| Crystal | Space group | Case | Functional | Remark | Principal component of A(¹⁷O) with the smallest absolute value [MHz] | ¹⁷O A-tensor eigenvalue of intermediate magnitude [MHz] | ¹⁷O A-tensor eigenvalue of largest magnitude [MHz] | Core-polarization contribution to the ¹⁷O isotropic hyperfine coupling constant [MHz] |
|---|---|---|---|---|---|---|---|---|
| monoclinic HfO₂ | P2₁/c | Ag interstitial (Agᵢ), charge 0, spin 1/2, about C1 symmetry, nucleus: O with 4 Hf at 2.06 to 2.38 Å and 1 Ag at 2.32 Å, 2.32 Å from the atom with the most spin | HSE | this charge is never the stable one | -38.1 | -38.1 | -66.0 | 7.06 |
| monoclinic ZrO₂ | - | substitutional Hf on the Zr site next to substitutional Nb on the Zr site (HfZr–NbZr), charge -1, spin 1, about C1 symmetry, nucleus: O with 3 Zr at 2.15 to 2.23 Å and 1 Nb at 2.28 Å, 2.28 Å from the atom with the most spin | HSE | - | 0.24 | -1.82 | 3.62 | 0.80 |
| monoclinic Ga₂O₃ | - | substitutional Fe on the Ga site next to substitutional Mg on the Ga site (FeGa–MgGa), charge -1, spin 5/2, on the Ga site with 6 O at a mean 2.00 Å and the Ga site with 6 O at a mean 2.00 Å, about C1 symmetry, nucleus: O with 2 Ga at 1.83 to 1.84 Å and 1 Fe at 1.98 Å, 1.98 Å from the atom with the most spin | HSE | - | -12.6 | -14.9 | -19.7 | 2.38 |
| alpha-Al₂O₃ | - | substitutional Ca on the Al site (CaAl), charge 0, spin 1/2, about C1 symmetry, nucleus: O with 4 Al at 1.84 to 1.98 Å, 4.92 Å from the atom with the most spin | HSE | - | 0.71 | 0.76 | -10.9 | 3.04 |
| rutile TiO₂ | P4₂/mnm | substitutional Ni on the Ti site (NiTi), charge -2, spin 1, about D2h symmetry, nucleus: O with 3 Ti at 1.94 to 1.97 Å, 4.53 Å from the atom with the most spin, mean of 2 alike | HSE | - | -0.04 | -0.12 | -0.82 | -0.01 |
| α-quartz GeO₂ | P3₁21 | substitutional Mg on the Ge site (MgGe), charge +2, spin 2, about C1 symmetry, nucleus: O with 1 Ge at 1.82 Å and 1 Mg at 2.13 Å, 3.07 Å from the atom with the most spin, mean of 3 alike | HSE | a lower, rearranged state exists; the ground state is unsure | 20.3 | 21.8 | -79.9 | 28.8 |
| hexagonal La₂O₃ | P-3m1 | substitutional Y on the La site (YLa), charge -1, spin 1/2, about Cs symmetry, nucleus: O with 1 Y at 2.28 Å and 3 La at 2.30 to 2.35 Å, 4.57 Å from the atom with the most spin | HSE | the defect's images may have set the spin's place | 1.26 | 1.34 | -9.12 | 2.43 |
| HfZrO4 | Pc | W on Hf's site next to a vacancy of Hf, polar orthorhombic phase, Hf and Zr in alternate (001) planes, charge -1, spin 1/2, about C1 symmetry, nucleus: O with 1 Hf at 2.12 Å, 1 Zr at 2.15 Å and 1 O at 2.23 Å, with the most spin | HSE | this charge is never the stable one | 78.3 | 80.0 | -297 | 108 |
| cubic Y₂O₃ | - | Y vacancy defect next to a H interstitial (Vac_Y–Hᵢ), charge -1, spin 1/2, on the Y site with 6 O at a mean 2.28 Å, about C1 symmetry, nucleus: O with 3 Y at 2.29 to 2.39 Å, with the most spin | HSE | this charge is never the stable one | 84.1 | 85.6 | -297 | 108 |
| MgO | - | substitutional B on the Mg site next to substitutional Ti on the Mg site (BMg–TiMg), charge 0, spin 3/2, about C1 symmetry, nucleus: O with 1 B at 1.54 Å and 5 Mg at 2.08 to 2.37 Å, 3.49 Å from the atom with the most spin | HSE | a state with opposed spins is lower; the ground state is unsure | -19.7 | -19.9 | -25.7 | 0.93 |
| zircon-type HfSiO₄ | - | substitutional F on the O site next to substitutional La on the Hf site (FO–LaHf), charge -1, spin 1/2, about Cs symmetry, nucleus: O with 1 Si at 1.64 Å and 2 Hf at 2.12 to 2.17 Å, 2.88 Å from the atom with the most spin | HSE | this charge is never the stable one | -58.0 | -58.1 | -80.9 | 4.91 |
| ZnO | - | substitutional Ag on the Zn site next to substitutional Na on the Zn site (AgZn–NaZn), charge 0, spin 1, about Cs symmetry, nucleus: O with 3 Zn at 1.96 to 1.97 Å and 1 Ag at 2.13 Å, 2.13 Å from the atom with the most spin | HSE | - | -4.88 | 5.12 | -8.69 | 5.92 |
| alpha-quartz SiO2 | P3221 | Mg on Si's site next to S on O's site, charge +1, spin 1/2, about C1 symmetry, nucleus: O with 2 Si at 1.62 Å, 2.95 Å from the atom with the most spin | HSE | this charge is never the stable one | -6.42 | -6.49 | -14.5 | 1.85 |